Calculated properties

When dihafnium silicide (No. 140) (0.2 at.% excess Si) is calculated with RPBE + dilute-defect thermodynamics (remark: the same calculation in r2SCAN missed its lab check on diffusion in compounds), the effective activation energy at 300 °C of diffusion by the Hf vacancy, formation plus migration (in the basal plane) is 4.54 eV.
We ran PBEsol + dilute-defect thermodynamics on hafnium monosilicide (No. 62) (0.2 at.% excess Si) (remark: the same calculation in r2SCAN missed its lab check on diffusion in compounds) and found that its effective activation energy at 300 °C of diffusion by the Hf vacancy, formation plus migration (along b) is 4.24 eV, its effective activation energy at 300 °C of diffusion by the Si vacancy, formation plus migration (along b) is 4.71 eV, its effective activation energy at 300 °C of diffusion by the Hf antisite-vacancy pair, formation plus migration (along b) is 12.51 eV, its effective activation energy at 300 °C of diffusion by the divacancy, formation plus migration (along b) is 5.76 eV and its effective activation energy at 300 °C of diffusion by the Si interstitial, formation plus migration (along b) is 4.73 eV.
We ran RPBE + dilute-defect thermodynamics on hafnium disilicide (No. 63) (0.2 at.% excess Hf) (remark: the same calculation in r2SCAN missed its lab check on diffusion in compounds; a lower path may exist) and found that its effective activation energy at 300 °C of diffusion by the Hf vacancy, formation plus migration (along c) is 6.82 eV, its effective activation energy at 300 °C of diffusion by the Si antisite-vacancy pair, formation plus migration (along c) is 8.24 eV, its effective activation energy at 300 °C of diffusion by the divacancy, formation plus migration (along c) is 4.03 eV and its effective activation energy at 300 °C of diffusion by the Hf interstitial, formation plus migration (along c) is 5.88 eV.